Computed values

hybrid DFT (HSE06) predicts that GaCoCuO4 in Imma, #74 has a maximum absolute local magnetic moment on Co (atomic-sphere integration) of 2.50 μ_B, a maximum absolute local magnetic moment on Cu (atomic-sphere integration) of 1.06 μ_B and a maximum absolute local magnetic moment on O (atomic-sphere integration) of 0.23 μ_B.
hybrid DFT (HSE06) predicts that Ir2AlBa5O11 in Pnma, #62 has a maximum absolute local magnetic moment on Ir (atomic-sphere integration) of 0.59 μ_B and a maximum absolute local magnetic moment on O (atomic-sphere integration) of 0.15 μ_B.
hybrid DFT (HSE06) predicts that NiLiNaH4 in I4mm, #107 has a maximum absolute local magnetic moment on Ni (atomic-sphere integration) of 1.01 μ_B.
hybrid DFT (HSE06) predicts that Tl2KBr4 in P2/m, #10 has a maximum absolute local magnetic moment on Tl (atomic-sphere integration) of 0.28 μ_B and a maximum absolute local magnetic moment on Br (atomic-sphere integration) of 0.18 μ_B.